* COOH* → CO* + OH* on the Si-terminated ZrSi₂(021) surface (c < a < b): rev-vdW-DF2 (remark: the barrier may be too low, as DFT didn't follow the whole path) C-O bond length in the transition state (breaking bond) 2.15 Å, rigid-slab imaginary frequency at the first-order saddle point, given as a positive number 174 cm⁻¹, net adsorbate charge at the transition state from Bader analysis -0.99 e, ZPE correction to E_a,fwd -0.13 eV
* splitting of surface-bound CH₃O into surface-bound CH₃ and one oxygen adatom on the silicon/titanium-terminated (131) face of C54 TiSi₂ (a-axis shortest, c-axis longest): rev-vdW-DF2 C-O bond length in the transition state (breaking bond) 1.78 Å, rigid-slab imaginary frequency at the first-order saddle point, given as a positive number 655 cm⁻¹, net adsorbate charge at the transition state from Bader analysis -1.09 e, ZPE correction to E_a,fwd -0.11 eV
* dissociation of adsorbed HCOOH to adsorbed HCO and OH on the Mo(110) surface with CH₂CHCHCH₂ preadsorbed at a coverage of 1.8 nm⁻², 1.12 nm² surface supercell: rev-vdW-DF2 (remark: the layer has a lower arrangement that the search missed) C-O bond length in the transition state (breaking bond) 1.87 Å, rigid-slab imaginary frequency at the first-order saddle point, given as a positive number 388 cm⁻¹, net adsorbate charge at the transition state from Bader analysis -1.19 e, ZPE correction to E_a,fwd -0.06 eV
* loss of one O atom from adsorbed CCCHCHCO to the Ir(100) surface, leaving CCHCHCC* and O*: rev-vdW-DF2 C-O bond length in the transition state (breaking bond) 2.00 Å, rigid-slab imaginary frequency at the first-order saddle point, given as a positive number 366 cm⁻¹, net adsorbate charge at the transition state from Bader analysis -1.33 e, ZPE correction to E_a,fwd -0.06 eV
* CH₃OH* decomposition to CH₃* and OH* over the Si-terminated (210) facet of HfSi (lattice parameters ordered b < c < a): rev-vdW-DF2 C-O bond length in the transition state (breaking bond) 2.19 Å, rigid-slab imaginary frequency at the first-order saddle point, given as a positive number 341 cm⁻¹, net adsorbate charge at the transition state from Bader analysis -0.41 e, ZPE correction to E_a,fwd -0.19 eV
* CCCHC(C)O* → CCCHCC* + O* on Al/Cu-terminated θ-CuAl₂(101): rev-vdW-DF2 (remark: the surface itself rearranges; a much lower path may exist) C-O bond length in the transition state (breaking bond) 1.65 Å, rigid-slab imaginary frequency at the first-order saddle point, given as a positive number 383 cm⁻¹, net adsorbate charge at the transition state from Bader analysis -3.57 e, ZPE correction to E_a,fwd -0.08 eV